| Crystal | Space group | Case | Method | Longest Zn bond length in the first coordination shell [Å] | out-of-plane strain normal to (100) [%] |
|---|---|---|---|---|---|
| Zn3Au2Sc2 | C2/m | +2.4% (100) biaxial strain | r2SCAN meta-GGA | 2.744 | -2.769 |